DFT results

Crystal, Symmetry, Theory, Remark, Formation energy [eV per atom]
Sc₃MgS, "Cmcm, orthorhombic", DFT-r2SCAN, -, -0.8
VNbMoRu3, P4mm, DFT (LDA), doubtful: it includes the strain energy of another functional's geometry, -0.1
ordered Ca₅N₂Se₀.₅S₁.₅, "P1, triclinic", SCAN, doubtful: it includes the strain energy of another functional's geometry, -1.6
LuLaH₂O₂S₂, "Pm, monoclinic", LAK, doubtful: it includes the strain energy of another functional's geometry, -2.3
Rb₂SiSb₂, "Ibam, orthorhombic", DFT-PBEsol, -, -0.3
Zr₄HfC₄N, "I4/mmm, tetragonal", SCAN, doubtful: it includes the strain energy of another functional's geometry, -1.3
TaNa₃Se₄, "I-42m, tetragonal", MACE-MPA-0 (machine-learned potential), -, -1.0
Pb₉Sn₂Si₅, "R3m, rhombohedral", DFT-r2SCAN, -, 0.4
ordered AuAl₀.₂₅Ga₀.₇₅Te₂, "P1, triclinic", DFT-PBEsol, -, -0.2
Ag₂BeSiTe₃S, "P1, triclinic", MACE-MPA-0 (machine-learned potential), -, -0.2
C₆H₄F₄Br₂As₂, "P-1, triclinic", r2SCAN+D3(BJ), -, -0.4
NbCaNO₂, "I4/mcm, tetragonal", RPA@r2SCAN, -, -2.4